Simulation summary

r2SCAN+rVV10 predicts that perovskite BaTiO3 with 1 Sr for Ba and 1 Hf for Ti in 8 formula units (one quasi-random cell, stress-free, space group R3m) (remark: not checked against measurements) has a mean Hf–X distance (X = bonded atom) of 2.072 Å, a minimum bond length around Hf of 2.056 Å, a Hf effective coordination number of 6, a largest hafnium shift from the ideal position of 0.06 Å and a largest oxygen shift from the ideal position of 0.08 Å.